Formula  Case  Theory  Remark  Result
substitutional B impurity at a lattice site 2.2 Å beneath the (110) surface of W  B displaced from the lattice site after relaxation  r²SCAN+rVV10 on rescaled rev-vdW-DF2 geometries  the same calculation in rev-vdW-DF2 missed its lab check on pure metals  substitutional impurity formation energy (μ_B set by gaseous BH3 minus 3/2 H2, μ_W by bulk solid W) 1.79 eV; ΔE_seg (this site minus the equivalent site at 4.4 Å depth) -0.06 eV
bare monoclinic HfO2(-111)  ordered monolayer of the amine C8H19N (R-NH2 → RNH2*, R = octyl), 4.58 molecules per nm², 2 per cell  rev-vdW-DF2  this kind of calculation missed its lab check  monolayer height, measured from the uncoated surface's highest atom to the molecules' highest atom with H omitted 9.5 Å
amorphous InGaZnO4 (cooled at 270 K/ps)  O atom (bonded to 1 In, 1 Ga and 1 Zn; 3.14 Å from the defect) at an O vacancy (charge 0; the missing O was bonded to 1 In, 1 Ga and 1 Zn; nearest metals Ga at 1.6 Å, In at 2.4 Å, Zn at 2.5 Å, Zn at 2.8 Å and In at 3.0 Å)  HSE06 on r²SCAN geometries  such values missed their lab check; a learned potential made the glass; it may ionize in a larger cell  C_Q(¹⁷O) 3.94 MHz
(100) surface of HfF4  reaction Hf(SCH3)* + 3 F* → Hf vacancy + HfF3(SCH3)(g) at a top Hf atom (originally bonded to 6 F), simulation cell with a 1.52 nm² cross-section parallel to the surface  RPBE//r²SCAN+rVV10  not checked against measurements  E_des(etch product) 0.92 eV
atomic F adsorbed on θ-TaN(0001), with a full layer of NH in the places of the next N  adsorbate surface density 1.12 × 10¹⁸ m⁻²  vdW-DF2  an idealized termination; at best metastable, as a reacted form is lower in r2SCAN+rVV10; a bond of the surface opens  minimum F-Ta distance between adsorbate F and surface Ta 1.97 Å
a-InGaZnO (In:Ga:Zn = 4:2:3)  O atom (bonded to 3 In and 1 Zn; 2.93 Å from the defect) at an O vacancy holding one H (charge +1; as H on metal; the missing O was bonded to 3 In and 1 Zn; nearest metals In at 2.1 Å, In at 2.3 Å, Zn at 2.4 Å, In at 2.7 Å and Zn at 3.1 Å)  r²SCAN  such values missed their lab check; a learned potential made the glass  C_Q(¹⁷O) 2.47 MHz; quadrupolar asymmetry 0.73
amorphous In-Ga oxide (In:Ga = 1:5)  Ga atom (bonded to 5 O; 3.49 Å from the defect) at interstitial H (charge +1; as a hydroxyl; nearest metals Ga at 2.3 Å, Ga at 2.6 Å, Ga at 2.6 Å, Ga at 2.7 Å and Ga at 2.9 Å)  r²SCAN  such values missed their lab check; a learned potential made the glass  ⁷¹Ga quadrupolar coupling constant C_Q 9.4 MHz; quadrupolar asymmetry 0.59
CH3CH2OH* + I* -> CH3CH2O* + HI* on Mo (110)  -  optB88-vdW//rev-vdW-DF2  the same calculation in rev-vdW-DF2 missed its lab check  activation energy relative to the separately adsorbed reactants 1.19 eV